## amorphous InGaZnO4 of low density (5.53 g/cm³), O atom (of those within 4 Å) whose 1s level changes most at an O vacancy (charge 0)
LAK ΔSCF on r²SCAN geometries results
remark: not checked against measurements; a learned potential made the glass; some sites may ionize in a larger cell; some sites include a lasting rearrangement of the glass
average O 1s chemical shift from the mean oxygen binding energy in the defect-free film (31 sites): -0.11 eV
O 1s core-level shift (CLS) from the mean O 1s BE of the defect-free film, minimum across 31 sites: -1.14 eV
highest of 31 site-resolved oxygen 1s binding-energy shifts, with the oxygen mean in the defect-free film taken as zero: 1.24 eV
O 1s ΔBE spread (1σ over 31 sites): 0.57 eV
ΔBE(O 1s) vs. the defect-free film's O mean, avg. of the 5 sites bonded to 2 Ga + 1 Zn: 0.13 eV
ΔBE(O 1s) vs. the defect-free film's O mean, avg. of the 4 sites bonded to 2 In + 1 Ga: -0.32 eV